Simulation summary

Task: estimate the MACE-MPA-0 (machine-learned potential) result for LaPtNi3Pd [Imma].
Answer: energy of formation -0.48 eV per atom

Task: estimate the r²SCAN result for Sb substituting for Ge in Zr3TiVGe3 [P-31m] (1 in 12).
Answer: density of states within about 0.4 eV of the Fermi level 0.561 states/eV per atom

Task: estimate the GGA-PBEsol result for the (010) surface of La2NiAgZn [P21/m] (9.0 Å film).
Answer: work function 3.27 eV

Q: What does HSE12s+SOC give for an AgSbS(100) slab [Pnma] (12.3 Å film)?
A: The calculated band gap is 0.94 eV.

Q: What does PET-OMat-S (machine-learned potential) give for dittmarite-type KH2MnPO5 (remark: not the ground state)?
A: The lowest optical phonon at the zone centre (negative if imaginary) is 77.22 cm⁻¹.

Task: estimate the r2SCAN0 result for In5GaAl3As9 [P1] (far pair).
Answer: calculated widest gap near the Fermi level 2.032 eV and calculated gap between filled and empty levels 2.032 eV

Q: What does r²SCAN give for a neutral P interstitial in Ga3PAsSb [P-4m2] (24-atom cell, from the pure elements)?
A: The defect formation energy is 2.68 eV.

Task: estimate the r2SCAN+rVV10 result for the cobalt germanide Co5Ge3 [P63/mcm].
Answer: density of states within about 0.4 eV of the Fermi level 0.652 states/eV per atom, spin polarisation near the Fermi level -50.28 % and largest spin moment on one atom 1.257 μB

Task: estimate the HSE06+D3 result for a two-dimensional (2D) nanosheet of NbPo2H [R3m] (1 layer).
Answer: ionization potential 4.62 eV

Q: What does GGA-PBEsol give for a neutral F interstitial defect (F_i) in Sc2Te3 (scandium(III) telluride) [Immm] (45-atom cell)?
A: The largest shift of a host atom is 0.931 Å.

Q: What does PET-OMAD-S (machine-learned potential) give for intermetallic Sr3LiAu2Sn3 [R32]?
A: The energy of formation is -0.66 eV per atom.

Q: What does GGA-PBEsol give for neutral antisite Ir on the Al sublattice (Ir_Al) (next to 8 Rh) in intermetallic IrRh2Al3 [P4/mmm] (24-atom cell)?
A: The density of states within about 0.4 eV of the Fermi level is 0.435 states/eV per atom.

Task: estimate the r²SCAN result for the indium aluminum gallium nitride InAlGaN3 [Pmn21].
Answer: volume 12.3 Å³ per atom

Q: What does MS-B86bl give for WC-type niobium nitride?
A: The density of states within about 0.4 eV of the Fermi level is 0.140 states/eV per atom.

Task: estimate the PET-OMAD-S (machine-learned potential) result for Ca2ScAgTe4 [P2/m].
Answer: shear modulus (Hill average) 24.02 GPa, Young's modulus (Hill average) 61.95 GPa, Poisson's ratio (Hill average) 0.290, longitudinal speed of sound in a polycrystal 3.850 km/s, transverse speed of sound in a polycrystal 2.095 km/s and elastic Debye temperature 228.6 K

Q: What does r2SCAN+rVV10 give for a neutral native Sn interstitial (Sn_i) in yttrium indium tin bromide YInSnBr6 [P312] (27-atom cell, from the pure elements)?
A: The defect formation energy is 1.35 eV.